DFT results

Formula  Space group  System  Theory  Result
SrIr2As2  I4/mmm  -  r²SCAN  a-axis lattice constant 4.054 Å; lattice constant c 12.27 Å; ρ_calc 10.24 g/cc; ⟨dNN⟩ 2.632 Å; shortest interatomic distance d_min 2.460 Å
tantalum disilicide (TaSi2)  P3112  Na substitutional on Si, 1 out of 18  r²SCAN  a-axis lattice constant 4.804 Å; lattice constant c 6.623 Å; average nearest-neighbor distance at the 14-coordinate dopant site 2.884 Å; change in average atomic volume 2.081 %
dicobalt boride (Co2B)  I4/mcm  P substitutional on B, dopant: P, 25%  r²SCAN  a-axis lattice constant 4.997 Å; lattice constant c 4.357 Å; average nearest-neighbor distance at the 10-coordinate dopant site 2.198 Å; change in average atomic volume 5.488 %
wurtzite-derived magnesium germanium nitride  -  Co substitutional on Ge, dopant: Co, 25%  HSE  a-axis lattice constant 5.521 Å; unit-cell edge length b 6.591 Å; lattice constant c 5.166 Å; average nearest-neighbor distance at the 4-coordinate dopant site 1.881 Å; change in average atomic volume 0.447 %
SrLaAgSTe2  Cmcm  Sb substituting for Te, 1 in 12  r²SCAN  a-axis lattice constant 4.460 Å; unit-cell edge length b 14.60 Å; lattice constant c 10.98 Å; average nearest-neighbor distance at the doped site 2.769 Å; change in average atomic volume -0.318 %
Fe3Pd2  P4/mmm  Pt substitutional on Pd (site 2 of 2), dopant: Pt, 12.5%  r²SCAN  a-axis lattice constant 2.743 Å; lattice constant c 17.81 Å; average nearest-neighbor distance at the 12-coordinate dopant site 2.689 Å; change in average atomic volume 0.253 %
Hf2S3Te  Pm  -  HSE06+D3  a-axis lattice constant 6.400 Å; unit-cell edge length b 3.698 Å; lattice constant c 6.384 Å; ρ_calc 6.384 g/cc; ⟨dNN⟩ 2.583 Å; conventional unit cell angle β 90.62 deg
Sb2SSe2  C2/m  -  r2SCAN+D3(BJ)  a-axis lattice constant 6.894 Å; unit-cell edge length b 3.977 Å; lattice constant c 9.795 Å; ρ_calc 5.515 g/cc; ⟨dNN⟩ 2.800 Å; mean interatomic distance between antimony and its 6 nearest neighbouring atoms 2.835 Å
VTa2NbC4  R3m  -  r²SCAN  a-axis lattice constant 3.118 Å; lattice constant c 30.30 Å
TaCo2  Fd-3m  Sn substituting for Co, 1 in 16  GGA-PBEsol  a-axis lattice constant 6.718 Å; average nearest-neighbor distance at the 6-coordinate dopant site 2.464 Å; change in average atomic volume 3.388 %
InGa6P7  P1  Si substitutional on P (site 4 of 4), 1 out of 21  r²SCAN  a-axis lattice constant 5.524 Å; unit-cell edge length b 6.767 Å; lattice constant c 8.720 Å; average nearest-neighbor distance at the 4-coordinate dopant site 2.379 Å; change in average atomic volume 0.407 %
SnGe5SSe5  Pm  P substitutional on Se (site 5 of 5), 1 out of 10  r²SCAN  a-axis lattice constant 6.761 Å; unit-cell edge length b 3.890 Å; lattice constant c 10.58 Å; average nearest-neighbor distance at the 3-coordinate dopant site 2.466 Å; change in average atomic volume -3.406 %